Formula & Symmetry & Theory & Computed band gap [eV] \\
\hline
ZnBeS₂ & I4̄2d & HSE06+D3 & 4.04 \\
Na₂CaSiO₄ & P2₁3 & HSE06 & 5.11 \\